Within DFT-LDA, the (110) surface of Cu (slab thickness = 6.2 Å) is found to have a mean distance to the nearest neighbour of 2.413 Å, a distance between the film's outermost nuclei of 4.801 Å and a shortest distance between two atoms of 2.400 Å.
Within GGA-PBEsol, the (0001) surface of β-Ge3N4 (slab thickness = 4.6 Å) is found to have a mean distance to the nearest neighbour of 1.804 Å, a distance between the film's outermost nuclei of 3.879 Å and a shortest distance between two atoms of 1.750 Å.
The (0001) surface of MgSiO3 ilmenite (slab thickness = 9.1 Å) was studied in GGA-PBE, where its mean distance to the nearest neighbour equals 1.823 Å, its distance between the film's outermost nuclei equals 7.435 Å and its shortest distance between two atoms equals 1.758 Å.
The (11-20) surface of BeSiP2 (R3m, #160) (slab thickness = 7.2 Å) was studied in GGA-PBEsol, where its mean distance to the nearest neighbour equals 2.145 Å, its distance between the film's outermost nuclei equals 6.017 Å and its shortest distance between two atoms equals 2.080 Å.
The (110) surface of PdCoFe (I4mm, #107) (slab thickness = 3.9 Å) was studied in GGA-PBEsol, where its mean distance to the nearest neighbour equals 2.356 Å, its distance between the film's outermost nuclei equals 1.962 Å and its shortest distance between two atoms equals 2.269 Å.
Within GGA-PBE, the (101) surface of Pb2Rh (I4/mcm, #140) (slab thickness = 6.7 Å) is found to have a mean distance to the nearest neighbour of 2.784 Å, a distance between the film's outermost nuclei of 5.074 Å and a shortest distance between two atoms of 2.715 Å.
Within GGA-PBE, the (001) surface of monoclinic CoSb2 (P21/c) (5.8 Å film) is found to have a mean distance to the nearest neighbour of 2.463 Å, a distance between the film's outermost nuclei of 3.502 Å and a shortest distance between two atoms of 2.436 Å.
The (11-20) surface of Ga2CO (P3m1, #156) (slab thickness = 9.9 Å) was studied in GGA-PBEsol, where its mean distance to the nearest neighbour equals 1.926 Å, its distance between the film's outermost nuclei equals 8.624 Å and its shortest distance between two atoms equals 1.888 Å.